Formula	Symmetry	Case	Theory	Result
monoclinic BiInS2	C2/m, no. 12	(010) surface, 7.4 Å thick layer	r2SCAN+SOC	electron affinity 4.74 eV
AgTeF6	Fm-3m	neutral F vacancy, 32-atom cell	r2SCAN	mean outward shift of the defect site's first shell of neighbours -0.352 Å; largest shift of a host atom 0.450 Å